Task: estimate the r2SCAN+rVV10 result for the 189Os nuclear gamma resonance (NGR) spectrum of monoclinic Y4OsCl4 (C2/c).
Answer: quadrupole coupling eQV_zz at the Os site 10.90 mm/s, electric field gradient Vzz at Os 15.3 ×10²¹ V/m² and Os-site field-gradient asymmetry parameter 0.13